Calculations on monoclinic Al3Ga2Sb5 [Cm] with MACE-MPA-0 (machine-learned potential) yield an E_f of -0.17 eV per atom.

Calculations on tetragonal Ga2AgPt3 [P4/mmm] with DFT-PBEsol yield an E_f of -0.43 eV per atom.

With PET-OMAD-S (machine-learned potential), we obtain for orthorhombic Ga2NP [Pmc21] an E_f of -0.35 eV per atom.

With DFT (LDA), we obtain for tetragonal In4Rh [P4/mmm] (remark: doubtful: it includes the strain energy of another functional's geometry) an E_f of -0.16 eV per atom.

Calculations on orthorhombic Al4Ga3N3As4 [Imm2] with r²SCAN-L (remark: doubtful: it includes the strain energy of another functional's geometry) yield an E_f of -0.44 eV per atom.

With PET-OMat-S (machine-learned potential), we obtain for hexagonal Al3PdIrNiZr3 [P-6] an E_f of -0.79 eV per atom.

With DFT-PBEsol, we obtain for hexagonal Ga3FeNb2 [P63/mmc] an E_f of -0.35 eV per atom.

With DFT-PBEsol, we obtain for cubic GaFeMnV [F-43m] an E_f of -0.30 eV per atom.

With AM05, we obtain for tetragonal GaCoRhNb [I-4m2] (remark: doubtful: it includes the strain energy of another functional's geometry) an E_f of -0.46 eV per atom.

Calculations on orthorhombic Ni3Pd2GeSi3 [Amm2] with DFT-r2SCAN (remark: doubtful: it includes the strain energy of another functional's geometry) yield an E_f of -0.34 eV per atom.

With DFT-r2SCAN, we obtain for monoclinic Sn2BaTe3 [C2/c] an E_f of -0.83 eV per atom.

Calculations on cubic PtNi3Ta4Si4 [P-43m] with PET-OMat-S (machine-learned potential) yield an E_f of -0.34 eV per atom.

Calculations on tetragonal Mo5Nb4 [I4/mmm] with PET-MAD-S 1.6 (machine-learned potential) yield an E_f of -0.05 eV per atom.

Calculations on orthorhombic Sn2Pb2Se3Te [Amm2] with r²SCAN+rVV10+SOC yield an E_f of -0.45 eV per atom.

Calculations on tetragonal Al4PtNiCo4Ir2Ti4 [I-42m] with N12 yield an E_f of -0.76 eV per atom.

Calculations on δ-Ni2Al3 with r²SCAN+rVV10 yield an E_f of -0.63 eV per atom. As measured, it has a formation enthalpy of -67.5 kcal/mol, or -0.585 eV/atom (298 K).

With DFT-PBEsol, we obtain for Nb3TaCo4Si4 [Pmm2] an E_f of -0.36 eV per atom.

Calculations on tetragonal GaZr4C [P4/mcc] with MACE-MPA-0 (machine-learned potential) yield an E_f of -0.36 eV per atom.

With DFT-HSE06, we obtain for orthorhombic Mg8S3O2SeTe2 [Pmm2] (remark: doubtful: it includes the strain energy of another functional's geometry) an E_f of -1.50 eV per atom.

Calculations on monoclinic Sn3Si2GeN8 [Cm] with DFT-HSE06 (remark: doubtful: two programs disagree under PBEsol) yield an E_f of -0.03 eV per atom.

Calculations on orthorhombic Pd5PtGeSi2 [Amm2] with DFT-PBEsol yield an E_f of -0.68 eV per atom.

Calculations on monoclinic Ga3InSe4Te2 [Cm] with r²SCAN+D4 (remark: doubtful: it includes the strain energy of another functional's geometry) yield an E_f of -0.56 eV per atom.

Calculations on cubic InCu6O8 [Fm-3m] with DFT-r2SCAN yield an E_f of -0.89 eV per atom.

With rev-vdW-DF2, we obtain for monoclinic Ga2In2Bi2Se9 [C2/m] an E_f of -0.41 eV per atom.

With rev-vdW-DF2, we obtain for a two-dimensional (2D) nanosheet of orthorhombic Ge2SeTe [Pmc21] (1-layer slab) an E_f of -0.02 eV per atom.

With DFT-r2SCAN, we obtain for monoclinic SnInCu3Pd4 [Cm] an E_f of -0.33 eV per atom.

With rev-vdW-DF2, we obtain for a two-dimensional (2D) nanosheet of trigonal Re2CoO8 [P-3m1] (1-layer slab) an E_f of -1.44 eV per atom.

With DFT (LDA), we obtain for NbW3Al2N6 [R3] (remark: doubtful: it includes the strain energy of another functional's geometry) an E_f of -1.06 eV per atom.

Calculations on triclinic Ge5SeS5 [P1] with DFT-PBEsol yield an E_f of -0.28 eV per atom.

Calculations on orthorhombic GaIn2P2Sb [Imm2] with DFT-r2SCAN yield an E_f of -0.33 eV per atom.

Calculations on monoclinic K2RbFrBr3Cl [Pm] with DFT-HSE06 yield an E_f of -1.93 eV per atom.

Calculations on orthorhombic FeMn3Y2Ge4 [C222] with SevenNet-0 (machine-learned potential) yield an E_f of -0.51 eV per atom.